{"compound": "RbGe3As3 (001)", "space_group": "Pnma", "method": "r2SCAN", "surface energy [J/m2]": 0.27}
{"compound": "AgCuAl2S4 (103)", "space_group": "I-42m", "method": "r2SCAN", "remark": "may be polar", "surface energy [J/m2]": 0.62}
{"compound": "Y2Se5", "space_group": "Cmcm", "system": "(010) surface", "method": "r²SCAN+rVV10", "surface energy [J/m2]": 0.18}
{"compound": "PbSiO4 (112)", "space_group": "I-4", "method": "r2SCAN", "surface energy [J/m2]": 0.69}
{"compound": "Er3TlN", "space_group": "Pm-3m", "system": "(100) surface", "method": "r2SCAN", "surface energy [J/m2]": 1.20}
{"compound": "Ta5N6 (0001)", "space_group": "P6_3/mcm", "method": "r2SCAN", "surface energy [J/m2]": 2.40}
{"compound": "Ga2BiSb", "space_group": "I-42d", "system": "(116) surface", "method": "PBEsol", "surface energy [J/m2]": 0.51}
{"compound": "RbLiTe (001)", "space_group": "P4/nmm", "method": "r²SCAN+rVV10", "surface energy [J/m2]": 0.20}
{"compound": "Ag2MgGeS4 (101)", "space_group": "Pc", "method": "r2SCAN", "surface energy [J/m2]": 0.48}
{"compound": "ScHf3 (010)", "space_group": "Cmcm", "method": "r2SCAN", "surface energy [J/m2]": 1.79}
{"compound": "K3AuTe", "space_group": "Pnma", "system": "(031) surface", "method": "r2SCAN", "surface energy [J/m2]": 0.19}
{"compound": "Bi3GeSe6", "space_group": "R3", "system": "(10-11) surface", "method": "r²SCAN+rVV10", "surface energy [J/m2]": 0.29}
{"compound": "Dy2NiAs2", "space_group": "P63/mmc", "system": "(10-14) surface, no spin", "method": "r2SCAN", "surface energy [J/m2]": 1.21}
{"compound": "Sr2Sb (001)", "space_group": "I4/mmm", "method": "r²SCAN+rVV10", "surface energy [J/m2]": 0.56}
{"compound": "SrLa2Ga6", "space_group": "P6/mmm", "system": "(10-12) surface", "method": "r2SCAN", "surface energy [J/m2]": 1.14}
{"compound": "BaCd (221)", "space_group": "Pm-3m", "method": "r2SCAN", "remark": "perhaps lowered by a distortion", "surface energy [J/m2]": 0.51}
{"compound": "Ag2CrCl6 (001)", "space_group": "P-1", "method": "r²SCAN+rVV10", "surface energy [J/m2]": 0.11}
{"compound": "Co6Ge2B (010)", "space_group": "Amm2", "method": "r2SCAN", "surface energy [J/m2]": 1.40}
{"compound": "PbB4O7", "space_group": "Pmn21", "system": "(011) surface", "method": "r²SCAN+rVV10", "surface energy [J/m2]": 1.19}
{"compound": "Tl3AsSe3 (201)", "space_group": "Cm", "method": "r²SCAN+rVV10", "surface energy [J/m2]": 0.31}
{"compound": "hexagonal ZrO (21-30)", "method": "r2SCAN", "surface energy [J/m2]": 2.05}
{"compound": "ZnGeAsP (011)", "space_group": "I2_12_12_1", "method": "r2SCAN", "surface energy [J/m2]": 0.83}
{"compound": "PdSnSe (110)", "space_group": "P2_13", "method": "r2SCAN", "surface energy [J/m2]": 0.82}
{"compound": "Cu2CdGeSeS3 (221)", "space_group": "Cm", "method": "r2SCAN", "surface energy [J/m2]": 0.51}